Ta4Ga2N (P4/mmm) by r2SCAN -> formation energy -0.41 eV per atom
cubic HfO2 (Fm-3m) by r2SCAN -> formation energy -3.72 eV per atom; vs experimental value: HfO2 (phase not stated): formation enthalpy = -1140 kJ/mol (293 K)